Ga₃AsSb₂ (P3m1, #156), neutral Sb monovacancy (site 1 of 2), 24 atoms per supercell by DFT (LDA) (remark: doubtful) -> electronic DOS in a window of about ±0.4 eV centered on the Fermi energy 0.163 states/eV per atom